{"compound": "Au", "system": "under 16 GPa", "method": "PBE+D3(BJ)", "electronic density of states near the Fermi level (within about 0.2 eV) [states/eV per atom]": 0.270, "average band velocity magnitude at E_F [10⁵ m/s]": 13.80}
{"compound": "tetragonal TaMoC2 (tantalum molybdenum carbide)", "space_group": "P4/mmm", "method": "PET-OMat-S (machine-learned potential)", "remark": "without LO-TO splitting", "highest Γ-point phonon frequency [1/cm]": 563}